Computed values

When an O atom (bonded to 4 Zn; 3.70 Å from the defect) at an O vacancy (charge 0; the missing O was bonded to 1 In and 3 Zn; nearest metals Zn at 1.5 Å, Zn at 2.0 Å, Zn at 2.4 Å, In at 2.5 Å and Zn at 3.1 Å) in a-InZnO (In:Zn = 1:5) is calculated with HSE06 on r²SCAN geometries (remark: such values missed their lab check; a learned potential made the glass), the ¹⁷O quadrupole coupling constant (C_Q) is -2.59 MHz.

When an O atom (bonded to 3 Ga; 2.89 Å from the defect) at interstitial H (charge -1; as a hydroxyl; nearest metals Ga at 2.4 Å, Ga at 2.6 Å, Zn at 2.6 Å, Ga at 2.7 Å and Zn at 2.9 Å) in a-GaZnO (Ga:Zn = 5:1) is calculated with LAK on r²SCAN geometries (remark: such values missed their lab check; a learned potential made the glass; metals trap two of the electrons; includes a lasting rearrangement of the glass), the ¹⁷O quadrupole coupling constant (C_Q) is 5.40 MHz.

We ran LAK on r²SCAN geometries on an O atom (bonded to 1 In and 2 Ga at 1.84 to 2.25 Å) in a-InGaO (In:Ga = 1:5) (melt-quench model no. 5, without defects) (remark: such values missed their lab check; a learned potential made the glass) and found that its ¹⁷O quadrupole coupling constant (C_Q) is 5.34 MHz.

When an O atom (bonded to 2 In and 1 Ga; 2.67 Å from the defect) at interstitial H (charge -1; as a hydroxyl; nearest metals Ga at 2.5 Å, In at 2.6 Å, In at 2.7 Å, In at 3.0 Å and In at 3.2 Å) in amorphous In-Ga-Zn oxide (In:Ga:Zn = 2:3:1) is calculated with DFT (r2SCAN) (remark: such values missed their lab check; a learned potential made the glass; it may ionize in a larger cell; metals trap two of the electrons, and in HSE06 such forms are almost never as stable as charge +1), the ¹⁷O quadrupole coupling constant (C_Q) is 4.68 MHz and the EFG asymmetry parameter η is 0.02.

We ran LAK on r²SCAN geometries on an O atom (bonded to 1 Ga and 2 Zn; 2.40 Å from the defect) at an O vacancy (charge 0; the missing O was bonded to 1 In, 1 Ga and 1 Zn; nearest metals In at 2.3 Å, Zn at 2.3 Å, Ga at 2.6 Å, Ga at 2.6 Å and Zn at 3.2 Å) in amorphous In-Ga-Zn oxide (In:Ga:Zn = 1:4:1) (remark: such values missed their lab check; a learned potential made the glass; it may ionize in a larger cell; includes a lasting rearrangement of the glass) and found that its ¹⁷O quadrupole coupling constant (C_Q) is 4.46 MHz.

We ran HSE06 on r²SCAN geometries on an O atom (bonded to 3 In; 1.91 Å from the defect) at interstitial H (charge +1; as a hydroxyl; nearest metals Ga at 2.4 Å, In at 2.6 Å, Ga at 2.6 Å, In at 2.9 Å and In at 2.9 Å) in non-crystalline In–Ga–Zn oxide with [In]:[Ga]:[Zn] = 3:1:1 (remark: such values missed their lab check; a learned potential made the glass) and found that its ¹⁷O quadrupole coupling constant (C_Q) is 4.72 MHz.

We ran r²SCAN with semicore states on an O atom (bonded to 1 In and 3 Zn at 1.96 to 2.22 Å) in non-crystalline In–Ga–Zn oxide with [In]:[Ga]:[Zn] = 1:1:2 (melt-quench model no. 7, without defects) (remark: such values missed their lab check; a learned potential made the glass) and found that its ¹⁷O quadrupole coupling constant (C_Q) is 2.52 MHz.

We ran DFT (r2SCAN) on an O atom (bonded to 4 Zn; to 5 Zn without the defect; 3.02 Å from the defect) at interstitial H (charge +1; as a hydroxyl; nearest metals Zn at 2.5 Å, Zn at 2.5 Å, Zn at 2.6 Å, Zn at 2.8 Å and Zn at 2.9 Å) in a-GaZnO (Ga:Zn = 1:5) (remark: such values missed their lab check; a learned potential made the glass; includes a lasting rearrangement of the glass) and found that its ¹⁷O quadrupole coupling constant (C_Q) is -2.60 MHz and its EFG asymmetry parameter η is 0.46.

When an O atom (bonded to 3 Ga; 2.50 Å from the defect) at interstitial H (charge -1; as H on metal; nearest metals Zn at 1.6 Å, Ga at 2.1 Å, Ga at 2.4 Å, Zn at 3.0 Å and Zn at 3.1 Å) in a-GaZnO (Ga:Zn = 1:1) is calculated with HSE06 on r²SCAN geometries (remark: such values missed their lab check; a learned potential made the glass; usually not the lowest form at this charge), the ¹⁷O quadrupole coupling constant (C_Q) is 6.18 MHz.

We ran LAK on r²SCAN geometries on an O atom (bonded to 3 In and 1 Zn at 1.90 to 2.22 Å) in a-InZnO (In:Zn = 5:1) (melt-quench model no. 6, without defects) (remark: such values missed their lab check; a learned potential made the glass) and found that its ¹⁷O quadrupole coupling constant (C_Q) is -2.24 MHz.

We ran LAK on r²SCAN geometries on an O atom (bonded to 3 Ga at 1.82 to 2.06 Å) in amorphous Ga2O3 (defect-free, quenched sample 8) (remark: such values missed their lab check; a learned potential made the glass) and found that its ¹⁷O quadrupole coupling constant (C_Q) is 5.76 MHz.

When an O atom (bonded to 1 Ga and 2 Zn at 1.82 to 2.00 Å) in a-GaZnO (Ga:Zn = 2:1) (melt-quench model no. 7, without defects) is calculated with LAK on r²SCAN geometries (remark: such values missed their lab check; a learned potential made the glass), the ¹⁷O quadrupole coupling constant (C_Q) is -3.48 MHz.

When an O atom (bonded to 2 In and 2 Zn; 3.95 Å from the defect) at interstitial H (charge -1; as H on metal; nearest metals Zn at 1.7 Å, In at 1.9 Å, Zn at 2.9 Å, Zn at 3.3 Å and Zn at 3.4 Å) in amorphous In-Zn oxide (In:Zn = 1:1) is calculated with LAK on r²SCAN geometries (remark: such values missed their lab check; a learned potential made the glass; usually not the lowest form at this charge; includes a lasting rearrangement of the glass), the ¹⁷O quadrupole coupling constant (C_Q) is 1.16 MHz.

When an O atom (bonded to 3 In and 1 Zn; 2.88 Å from the defect) at an O vacancy with one H 2.7 Å away (charge -1; as H on metal; the missing O was bonded to 3 In; the metals nearest to the vacant site are Ga at 1.6 Å, In at 2.1 Å, In at 2.1 Å, In at 2.2 Å and In at 3.9 Å) in amorphous In-Ga-Zn oxide (In:Ga:Zn = 10:1:1) is calculated with HSE06 on r²SCAN geometries (remark: such values missed their lab check; a learned potential made the glass; it may ionize in a larger cell; metals trap two of the electrons, and in HSE06 such forms are almost never as stable as charge +1), the ¹⁷O quadrupole coupling constant (C_Q) is 2.89 MHz.

We ran r²SCAN with semicore states on an O atom (bonded to 1 In and 2 Zn at 1.91 to 2.12 Å) in non-crystalline In–Ga–Zn oxide with [In]:[Ga]:[Zn] = 4:1:1 (melt-quench model no. 6, without defects) (remark: such values missed their lab check; a learned potential made the glass) and found that its ¹⁷O quadrupole coupling constant (C_Q) is 5.20 MHz.

We ran HSE06 on r²SCAN geometries on an O atom (bonded to 1 In and 3 Zn; 2.56 Å from the defect) at an O vacancy (charge 0; the missing O was bonded to 3 In and 1 Zn; nearest metals In at 2.2 Å, In at 2.3 Å, Zn at 2.4 Å, Zn at 3.2 Å and Zn at 3.2 Å) in non-crystalline In–Ga–Zn oxide with [In]:[Ga]:[Zn] = 2:1:3 (remark: such values missed their lab check; a learned potential made the glass; it may ionize in a larger cell; includes a lasting rearrangement of the glass) and found that its ¹⁷O quadrupole coupling constant (C_Q) is 3.04 MHz.